Q: What does HSE06 give for As1 Ge1 Se1 (Pnna)?
A: The computed smallest direct gap is 2.42 eV and the computed electronic band gap Eg with SOC included is 2.28 eV.

Task: estimate the r2SCAN result for N3 Sc3 Zr1 (I-43m).
Answer: volume 13.3 Å³ per atom

Q: What does r2SCAN give for the (311) surface of TaGa2 (Cmmm)?
A: The work function is 4.54 eV.

Q: What does r2SCAN give for the (110) surface of As1 In2 Te1 (P4/mmm)?
A: The E_surf is 0.20 J/m2.

Task: estimate the r2SCAN result for scheelite-type neodymium arsenate (remark: 4f moments left out).
Answer: magnetic moment per atom 0.00 Bohr magnetons per atom

Q: What does r2SCAN give for the (111) surface of pyrochlore lutetium stannate?
A: The E_surf is 1.30 J/m2.

Task: estimate the r2SCAN result for Ru3 Si1 (P4/mmm).
Answer: shear modulus 183 GPa and elastic modulus (E) 458 GPa

Q: What does r2SCAN give for K2SO3 (P-3m1)?
A: The K0 is 34 GPa.

Q: What does r2SCAN give for Ga(IO3)3 (P63)?
A: The E_form is -0.65 eV/atom.

Q: What does PBEsol give for Ag1 In8 (I4/mmm)?
A: The shear modulus is 8 GPa and the elastic modulus (E) is 24 GPa.

Task: estimate the r2SCAN result for Al1 Co6 Fe5 (Immm).
Answer: volume 11.4 Å³ per atom

Task: estimate the r2SCAN result for AgMg3Al4(HPO4)4(PO4)4·8H2O (P1).
Answer: mass density 2.59 g/cc, signed distance to the hull of all other phases (positive above) 19 meV per atom and E_coh 4.79 eV/atom

Q: What does r2SCAN give for the (112) surface of InVO4 (Cmcm)?
A: The E_surf is 0.81 J/m2.

Task: estimate the r2SCAN result for Fe1 Pt8 (I4/mmm).
Answer: maximum local moment m_max 3.58 μB, magnetization 0.51 T, spin polarization ratio at the Fermi energy (absolute value) 4 % and energy advantage of parallel spin alignment over the best alternative arrangement 44 meV per magnetic atom

Q: What does r2SCAN give for Al1 Hf4 N3 (P6_3/mmc)?
A: The K0 is 205 GPa.

Task: estimate the r²SCAN, against HSE06's band edges result for an interstitial F atom in cubic indium oxide.
Answer: acceptor charge transition level referenced to the VBM 1.12 eV and deepest defect level measured from the nearest band edge 1.12 eV